AlZnCuIr (I-4m2), on the lattice of IrCuZnGa
functional: r2SCAN
remark: without LO-TO splitting
highest-frequency Γ mode without LO–TO splitting: 302 1/cm

AlAgIrZr (F-43m)
functional: LDA
volume per atom: 16.2 A^3/atom